r2SCAN+rVV10 run on C₁₄H₁₇N₃O₄ in #2 finished: mean Bader basin volume (C) = 9.4 Å³, mean Bader basin volume (H) = 4.7 Å³, mean Bader basin volume (O) = 17.2 Å³, mean Bader basin volume (N) = 13.6 Å³
DFT-r2SCAN run on CaIrPtGe₂ in #129 finished: mean Bader basin volume (Ca) = 13.2 Å³, mean Bader basin volume (Ir) = 21.9 Å³, mean Bader basin volume (Pt) = 25.2 Å³, mean Bader basin volume (Ge) = 15.5 Å³
DFT-r2SCAN run on CuSnSbO₆ in #102 finished: mean Bader basin volume (Cu) = 7.7 Å³, mean Bader basin volume (Sn) = 9.7 Å³, mean Bader basin volume (Sb) = 9.0 Å³, mean Bader basin volume (O) = 12.3 Å³
DFT-r2SCAN run on FrPbF₃ in #161 finished: mean Bader basin volume (Fr) = 40.4 Å³, mean Bader basin volume (Pb) = 21.6 Å³, mean Bader basin volume (F) = 17.2 Å³